Computed values

The (100) surface of Sc2Pd2Sn (P4/mbm) (7.5 Å film) was studied in HSE06 (remark: doubtful), where its work function equals 3.54 eV.
Hf4InMgN2 (P-6m2, #187) was studied in HSE06, where its average DOS within approximately ±0.4 eV of the Fermi level equals 0.340 states/eV per atom.
Within PBEsol+DMFT, L12 MnNi3 (Pm-3m, #221) is found to have a maximum long-time d-shell magnetic moment in the paramagnetic phase of 3.441 μB and a largest instantaneous d-shell magnetic moment of 3.621 μB.
Ta substituting for Cr (site 1 of 2) in Cr3Mn3O8 (C2/m) (1 in 6) was studied in r2SCAN (remark: not the ground state), where its lattice parameter a equals 10.43 Å, its lattice constant b equals 6.021 Å, its lattice constant c equals 6.177 Å, its average bond length at the dopant site (6 nearest neighbors) equals 1.999 Å and its ΔV/V (per-atom volumes) equals 4.708 %.
BaGe3Rh (1 0 0) (I4mm, #107) (6.8 Å thick) was studied in LDA (remark: doubtful: it includes the strain energy of another functional's geometry), where its surface energy equals 1.07 J m-2.
Within r2SCAN+D3(BJ), HSe2V (R3m, #160) is found to have a cell volume per atom of 14.9 Å³ per atom.
Ag2Ga2SeTe3 (C2, #5) was studied in LDA, where its theoretical HOMO-LUMO gap equals 0.115 eV.
CuZn6Zr2 (0001) (P-3m1, #164) (11.0 Å thick) was studied in PBEsol, where its work function equals 4.53 eV.
Within PBEsol, F6MoNa (0 0 1) (Fm-3m, #225) (4.2 Å thick) is found to have an electron affinity (EA) of 5.13 eV.
Within vdW-DF-cx, Co3IrRu (0 1 0) (Imm2, #44) (5.3 Å thick) is found to have a net magnetic moment μ of 0.74 μB/atom.
As2IrLa (11-20) (R-3m, #166) (4.1 Å thick) was studied in r2SCAN+SOC, where its theoretical energy band gap equals 0.00 eV.
Within rVV10, an ultrathin sheet of Bi4Hf3Ti (Pmmn, #59) (2-layer) is found to have a theoretical energy band gap of 0.00 eV.